Task: estimate the rev-vdW-DF2 result for monoclinic La₆AsP₃Se₂ (C2) (+1.6% biaxial strain in the (100) plane).
Answer: density of states N(E) averaged over approximately EF ± 0.4 eV 0.370 states/eV per atom

Q: What does BEEF-vdW give for monoclinic SnSiC₂ (Cm)?
A: The density of states N(E) averaged over approximately EF ± 0.4 eV is 0.052 states/eV per atom.